Crystal	Symmetry	Case	Theory	Result
YTaN₂	R-3m	-	r²SCAN	lattice parameter a 3.234 Å; c-axis lattice parameter 16.10 Å
Ag2Ga2Se3Te	C2	Sn substituting for Ga, 1 in 8	r²SCAN	lattice parameter a 12.94 Å; b-axis length 6.080 Å; c-axis lattice parameter 6.166 Å; average of the 4 shortest interatomic distances from the doping site 2.745 Å; change in cell volume per atom 2.303 %
K4Cu2SbBi	Amm2	-	r²SCAN	lattice parameter a 6.295 Å; b-axis length 10.62 Å; c-axis lattice parameter 7.972 Å
GeSb2Te4	R3m	Cu substituting for Ge, 1 in 4	r²SCAN+rVV10	lattice parameter a 4.207 Å; c-axis lattice parameter 42.48 Å; average of the 3 shortest interatomic distances from the doping site 2.524 Å; change in cell volume per atom -1.694 %